- reaction of the WO3 model cluster WO2(OH)-OWO2OH with HF2⁻ and NH4⁺ in water that breaks the W–O bond, 3 additional explicit water molecules, 1 M preassociated etchant, incoming ligand binds to the metal first: LC-ωPBE-D3(BJ)/SMD//B3LYP-D4 (remark: this method missed its lab check; the change with temperature is unreliable; the metal has fewer neighbors than in many solids, so may react far more easily than its film; the metal may hold too few waters; ωB97M-V's barriers on metals are below measured ones; forms with a further bridge, which can be much lower, were left out) log10 of the Eyring rate per bond in s⁻¹ (80 °C, 1 mol/L of preassociated etchant) 5.6
- zincblende AlP (space group No. 216), W-on-Al substitution (W_{Al}): DD-RSH-CAM (remark: spin-orbit coupling matters here, and is left out; less sure for a partly filled d or f shell) transition level above valence band (+1/0) 1.73 eV, transition level below conduction band (+1/0) 0.76 eV
- SiC (space group P63mc), Si on C's site at the stacking fault (4,1) on (0001), 4H polytype, Zhdanov numbers counted towards the Si face, charge 0, relative to its cubic site in the bulk: HSE06 on r2SCAN geometries (VASP) (remark: not checked against measurements) site energy (0.3 Å from the fault's middle towards the anion face, in cubic stacking) 0.018 eV, site energy (2.2 Å from the fault's middle towards the cation face, in cubic stacking) -0.004 eV
- Si(111):H with one H per top Si, etch step (*Si)SiF3 + H2O(g) → *SiH + SiF3(OH)(g) (H2O breaking the last Si-Si back bond), 1.15 nm² surface cell: r2SCAN+rVV10 Si-O distance at the transition state (a bond that the reaction forms) 1.74 Å, Si-H distance at the transition state (a bond that the reaction forms) 1.94 Å, O-H distance at the transition state (a bond that the reaction breaks) 1.13 Å, Si-Si distance at the transition state (a bond that the reaction breaks) 2.88 Å, lower bound on the transition state's imaginary frequency 928 cm-1
- gaseous Ti(C6H6NO)2(NMe2)2 (C6H6NO has SMILES Cc1cccc([O-])n1), from the crystal with space group P-1, 2 formula units per primitive cell: rev-vdW-DF2 dipole moment 2.47 D, mean Ti-O bond length 2.023 Å, mean Ti-N bond length 2.089 Å
- bare Mo(110) surface, reaction [C5H7O2]* + MoCl5 → Cl* + [C5H7O2]MoCl4* at a full inhibitor layer of acetylacetone (enol) (bound by Hacac → C5H7O2* + ½ H2; 3.3 per nm²), in-plane cell area 1.54 nm², pressure of the gas 10 Pa: transition-state theory on rev-vdW-DF2//r2SCAN+rVV10 (remark: not checked against measurements; each molecule is taken to wait as the bound ion; from a constrained structure, not a true saddle; the adsorbed precursor is ionized, so this holds only at about one per cell; with estimated vibrations) Arrhenius activation energy of the reaction from the adsorbed state (400 °C) 1.44 eV, log10 of the rate constant of the reaction from the adsorbed state in s⁻¹ (400 °C) 1.2, log10 of the forward rate per site in s⁻¹, ignoring the reverse reaction (400 °C) -1.6
- the gas-phase dissociative electron attachment e⁻ + Si(vinyl)F → SiF + C2H3⁻: r2SCAN-D4//ωB97X-D3(BJ) (remark: not checked against measurements) thermochemical threshold energy at 0 K 2.97 eV
- the reaction Ir(EtCp)(cod)* → Ir(cyclo[CCH2CH2CHCHCH2CH2CH])(EtCp)* + H* on Si-terminated IrSi(011) (axes b < a < c), cod: 1,5-cyclooctadiene: harmonic transition-state theory on RPBE//rev-vdW-DF2 (remark: the barrier may be too low, as DFT didn't follow the whole path; the barrier may be far too high, as the path may not begin at the reactant's lowest pose; the reactant is unbound in this method, so this means little) log10 of the forward rate constant in s⁻¹ (200 °C) 12.8, log10 of the forward rate constant in s⁻¹ (300 °C) 12.8, log10 of the forward rate constant in s⁻¹ (400 °C) 12.8